Calculated properties

Al2LaTh (#11); r2SCAN meta-GGA; computed band gap: 0.00 eV
Ac2PdTe4 (#123); HSE06 hybrid DFT; computed band gap: 0.29 eV